r2SCAN gives interstitial Ta in Si2ON2 (Cmc21) (remark: this charge state isn't settled) a distance from the Ta atom to its nearest neighbour, O (charge +2) of 2.20 Å. DD-RSH-CAM gives Ta_Y in yttrium aluminum garnet (YAG) a distance from the Ta atom to its nearest neighbour, O (charge -1) of 2.22 Å and a displacement of the Ta atom from the lattice site (charge -1) of 0.25 Å.